Calculated properties

| Crystal | Space group | Case | Method | Remark | Density of states within about 0.4 eV of the Fermi energy [states/eV per atom] |
|---|---|---|---|---|---|
| MoNbSe2S2 | No. 8 | 1 + 1 superlattice | LDA | doubtful | 0.453 |
| Ni6MoSn | No. 11 | 2 + 2 superlattice | LDA | - | 0.771 |
| antiperovskite Ti3InC | Pm-3m | - | GGA-PBE | - | 0.713 |
| AgCu2Sn | Pmm2 | - | r²SCAN | - | 0.255 |
| bcc W | - | - | r2SCAN+D3(BJ)-ATM | - | 0.416 |
| In3PSb2 | P3m1 | - | GGA-PBEsol | - | 0.069 |
| SnZn2Ru4Ge | No. 123 | 1 + 1 superlattice | optB88-vdW | - | 0.983 |
| TaC | No. 189 | - | r²SCAN | - | 0.498 |